Calculated properties

[DFT (r2SCAN)] monoclinic In3AlGa2N6 (No. 8) (remark: doubtful: it includes the strain energy of another functional's geometry): energy of mixing from InGaN2 and InAlN2 in the Cm structure = 6.029 meV/atom